Compound  System  Functional  Remark  Log10 of the uptake rate on Ru(0001) over that on AlN (150 °C)  Log10 of the uptake rate on Ru(0001) over that on AlN (250 °C)  Log10 of the uptake rate on Ru(0001) over that on AlN (350 °C)
bare ruthenium (0001) substrate compared with AlN(0001) whose uppermost Al sites are 75% NH2-capped and 25% NH3-capped  initial uptake of tris(acetylacetonato)ruthenium with no inhibitor, precursor partial pressure 10 Pa  transition-state theory on rev-vdW-DF2//r2SCAN+rVV10 (no better than guessing on published processes)  this method missed its lab check on sticking probabilities; first steps on ideal surfaces, not a film's selectivity; this approach missed its lab check on selectivity; uptake on AlN may be too high; uptake on Ru(0001) may be too high  15.5  14.2  13.3